When ordered Mn₂Ga₀.₅Al₂.₅ in C2/m, No. 12 is calculated with r2SCAN+rVV10, the density of states within about 0.2 eV of the Fermi energy is 0.438 states/eV per atom, the electron spin polarization in an energy window around EF is -21.34 % and the largest atomic spin magnetic moment is 3.086 μB.
We ran r2SCAN+rVV10 on a (001) slab of Ni₈Sb in I4/mmm, No. 139 (3.6 Å film) and found that its density of states within about 0.2 eV of the Fermi energy is 1.150 states/eV per atom, its electron spin polarization in an energy window around EF is -84.92 % and its largest atomic spin magnetic moment is 0.763 μB.
When a (112̄0) slab of HfCu₂ in P6/mmm, No. 191 (8.4 Å film) is calculated with PET-OMat-S (machine-learned potential), the specific surface energy is 1.75 J m⁻².
We ran PET-MAD-S 1.6 (machine-learned potential) on a neutral Mg vacancy (15-fold site) in CaMg6Cu6 in P6/mmm (39-atom cell, from the pure elements) and found that its defect formation energy is 1.71 eV.
When the neutral point defect Ni_Pt in La₃Pt₂NiIn₃ in P31m, No. 157 (27-atom cell, from the pure elements) is calculated with GGA-PBEsol, the defect formation energy is 1.62 eV.
We ran r²SCAN on the point defect Pb_In (5-fold site) in SrMgIn₃ in I4̄m2, No. 119 (1 in 15) and found that its ΔE_sub is 0.28 eV.
We ran GGA-PBEsol on the (001) surface of Nb2Mo in I4/mmm (14.6 Å film) and found that its vacuum work function is 3.86 eV.
We ran HSE on the point defect Au_Bi (5-fold site) in BaAg₂Bi₂ in Cmme, No. 67 (1 in 12) (remark: doubtful) and found that its density of states within about 0.4 eV of the Fermi energy is 0.201 states/eV per atom.